DFT results

HfGeAs2Te6 (Cm), gap: G0W0, wavelength: 1064, thickness: 500
functional: r2SCAN+rVV10 with independent particles and G0W0's gap
spread of the onset of absorption between polarisations: 0.40 eV
limiting solar efficiency of a film 500 nm thick: 16.3 %
electronic permittivity by independent particles: 18.12

ZnAl2S4 (R-3m), gap: HSE06, wavelength: 589, thickness: 500
functional: r2SCAN with independent particles and HSE06's gap
spread of the onset of absorption between polarisations: 0.59 eV
absorption coefficient at 589 nm: 0.00 per μm
limiting solar efficiency of a film 500 nm thick: 1.1 %
electronic permittivity by independent particles: 5.12

KTaMoO6 (Cmm2), gap: G0W0, wavelength: 285, thickness: 500
functional: r2SCAN with independent particles and G0W0's gap
spread of the onset of absorption between polarisations: 0.36 eV
absorption coefficient at 285 nm: 17.99 per μm
limiting solar efficiency of a film 500 nm thick: 0.6 %
electronic permittivity by independent particles: 4.95
Abbe number: 17.6

NH4In2I3 (P3m1), gap: HSE06, wavelength: 1064, thickness: 500
functional: r2SCAN with independent particles and HSE06's gap
spread of the onset of absorption between polarisations: 0.10 eV
absorption coefficient at 1064 nm: 0.00 per μm
limiting solar efficiency of a film 500 nm thick: 8.1 %
electronic permittivity by independent particles: 5.90

NaMg4AlP4 (P-3m1), gap: HSE06, wavelength: 589, thickness: 500
functional: r2SCAN with independent particles and HSE06's gap
spread of the onset of absorption between polarisations: 0.05 eV
absorption coefficient at 589 nm: 0.30 per μm
limiting solar efficiency of a film 500 nm thick: 11.7 %
electronic permittivity by independent particles: 7.43

CaTeF6 (P1), gap: HSE06, wavelength: 589, thickness: 500
functional: r2SCAN+rVV10 with independent particles and HSE06's gap
spread of the onset of absorption between polarisations: 0.12 eV
absorption coefficient at 589 nm: 0.00 per μm
limiting solar efficiency of a film 500 nm thick: 0.0 %
electronic permittivity by independent particles: 2.54
Abbe number: 48.8

Rb3TaO4 (Pnma), gap: HSE06, wavelength: 420, thickness: 500
functional: r2SCAN+rVV10 with independent particles and HSE06's gap
spread of the onset of absorption between polarisations: 0.21 eV
absorption coefficient at 420 nm: 0.00 per μm
limiting solar efficiency of a film 500 nm thick: 0.0 %
electronic permittivity by independent particles: 2.77
Abbe number: 48.6

TiP2Se2S4 (Fdd2), gap: HSE06, wavelength: 589, thickness: 500
functional: r2SCAN+rVV10 with independent particles and HSE06's gap
spread of the onset of absorption between polarisations: 0.01 eV
absorption coefficient at 589 nm: 0.00 per μm
limiting solar efficiency of a film 500 nm thick: 19.6 %
electronic permittivity by independent particles: 6.56

LiCa3SnSb (Pmc21), gap: G0W0, wavelength: 1064, thickness: 500
functional: r2SCAN with independent particles and G0W0's gap
spread of the onset of absorption between polarisations: 0.55 eV
absorption coefficient at 1064 nm: 2.69 per μm
limiting solar efficiency of a film 500 nm thick: 28.5 %
electronic permittivity by independent particles: 11.01

NaTaO3 (R-3), gap: HSE06, wavelength: 589, thickness: 500
functional: r2SCAN with independent particles and HSE06's gap
spread of the onset of absorption between polarisations: 0.00 eV
absorption coefficient at 589 nm: 0.00 per μm
electronic permittivity by independent particles: 3.55
Abbe number: 39.9

NbBr4 (C2/m)
functional: r2SCAN+D4 with independent particles and HSE06's gap
spread of the onset of absorption between polarisations: 0.24 eV

TiOCl2 (Immm)
functional: r2SCAN+D4 with independent particles and HSE06's gap
spread of the onset of absorption between polarisations: 0.09 eV

Ba2NiO3 (Immm), gap: HSE06, wavelength: 589, thickness: 500
functional: r2SCAN with independent particles and HSE06's gap
spread of the onset of absorption between polarisations: 0.08 eV
absorption coefficient at 589 nm: 0.00 per μm
limiting solar efficiency of a film 500 nm thick: 1.6 %
electronic permittivity by independent particles: 4.39

Ge2AsS2 (C2/m)
functional: r2SCAN+D4 with independent particles and HSE06's gap
spread of the onset of absorption between polarisations: 0.67 eV

LiIn2SbS2 (I-4m2), gap: HSE06, wavelength: 589, thickness: 500
functional: r2SCAN with independent particles and HSE06's gap
spread of the onset of absorption between polarisations: 0.58 eV
absorption coefficient at 589 nm: 7.07 per μm
limiting solar efficiency of a film 500 nm thick: 20.9 %
electronic permittivity by independent particles: 7.91

KH4ClF4 (C2), gap: G0W0, wavelength: 157, thickness: 500
functional: r2SCAN+rVV10 with independent particles and G0W0's gap
spread of the onset of absorption between polarisations: 0.42 eV
absorption coefficient at 157 nm: 0.00 per μm
electronic permittivity by independent particles: 1.92
Abbe number: 114.9

GaTeCl (Pnnm)
functional: r2SCAN+D4 with independent particles and HSE06's gap
spread of the onset of absorption between polarisations: 0.21 eV

Rb2ZnO2 (Cmcm), gap: HSE06, wavelength: 589, thickness: 500
functional: r2SCAN with independent particles and HSE06's gap
spread of the onset of absorption between polarisations: 1.13 eV
absorption coefficient at 589 nm: 0.00 per μm
limiting solar efficiency of a film 500 nm thick: 14.1 %
electronic permittivity by independent particles: 3.11

SbIF2 (Amm2)
functional: r2SCAN with independent particles and HSE06's gap
spread of the onset of absorption between polarisations: 1.65 eV

HgGaBSe4 (Pc), gap: G0W0, wavelength: 589, thickness: 500
functional: r2SCAN+rVV10 with independent particles and G0W0's gap
spread of the onset of absorption between polarisations: 0.14 eV
absorption coefficient at 589 nm: 0.00 per μm
limiting solar efficiency of a film 500 nm thick: 13.2 %
electronic permittivity by independent particles: 7.71

LuAlO3 (R3c)
functional: an independent-particle absorption spectrum (r2SCAN, shifted to HSE06's gap)
spread of the onset of absorption between polarisations: 0.39 eV
absorption coefficient at 589 nm: 0.00 per μm
birefringence at 589 nm: 0.038
computed height of the onset of absorption above the band gap: 0.10 eV

Ge7SiAs8Se8 (Fdd2), gap: HSE06, wavelength: 589, thickness: 500
functional: r2SCAN+rVV10 with independent particles and HSE06's gap
spread of the onset of absorption between polarisations: 0.01 eV
absorption coefficient at 589 nm: 0.00 per μm
limiting solar efficiency of a film 500 nm thick: 12.9 %
electronic permittivity by independent particles: 8.80

Bi4O7 (P-1), gap: HSE06, wavelength: 589, thickness: 500
functional: r2SCAN+rVV10 with independent particles and HSE06's gap
spread of the onset of absorption between polarisations: 0.21 eV
absorption coefficient at 589 nm: 0.00 per μm
limiting solar efficiency of a film 500 nm thick: 12.8 %
electronic permittivity by independent particles: 5.83

Na7Sn2I11 (C2/m), gap: HSE06, wavelength: 589, thickness: 500
functional: r2SCAN with independent particles and HSE06's gap
spread of the onset of absorption between polarisations: 1.19 eV
absorption coefficient at 589 nm: 0.00 per μm
limiting solar efficiency of a film 500 nm thick: 17.8 %
electronic permittivity by independent particles: 4.48

Li2Mg2S3 (R-3m), gap: HSE06, wavelength: 589, thickness: 500
functional: r2SCAN with independent particles and HSE06's gap
spread of the onset of absorption between polarisations: 0.10 eV
absorption coefficient at 589 nm: 0.00 per μm
electronic permittivity by independent particles: 4.61
Abbe number: 24.2

SbTeI (C2/m)
functional: r2SCAN with independent particles and HSE06's gap
spread of the onset of absorption between polarisations: 0.23 eV

Li3La7(BO3)8 (P1), gap: HSE06, wavelength: 266, thickness: 500
functional: r2SCAN with independent particles and HSE06's gap
spread of the onset of absorption between polarisations: 0.22 eV
absorption coefficient at 266 nm: 0.00 per μm
electronic permittivity by independent particles: 3.23
Abbe number: 58.1

Ba2ZnMoO6 (Fm-3m), gap: HSE06, wavelength: 589, thickness: 500
functional: r2SCAN with independent particles and HSE06's gap
spread of the onset of absorption between polarisations: 0.00 eV
absorption coefficient at 589 nm: 0.00 per μm
limiting solar efficiency of a film 500 nm thick: 0.3 %
electronic permittivity by independent particles: 5.05
Abbe number: 17.5

CaIrO3-type Al2O3
functional: an independent-particle absorption spectrum (r2SCAN, shifted to HSE06's gap)
spread of the onset of absorption between polarisations: 1.33 eV
absorption coefficient at 589 nm: 0.00 per μm
birefringence at 589 nm: 0.026
computed height of the onset of absorption above the band gap: 0.06 eV
measured: Al2O3 (corundum, R-3c): size of the birefringence 0.008 (single crystal, visible)

W2O5Cl2 (C2/m)
functional: r2SCAN+D4 with independent particles and HSE06's gap
spread of the onset of absorption between polarisations: 1.02 eV

La2TiO4S (Imm2)
functional: an independent-particle absorption spectrum (r2SCAN, shifted to G0W0's gap)
spread of the onset of absorption between polarisations: 0.16 eV
computed height of the onset of absorption above the band gap: 0.12 eV

WO3 (P6mm)
functional: r2SCAN+D4 with independent particles and HSE06's gap
spread of the onset of absorption between polarisations: 0.15 eV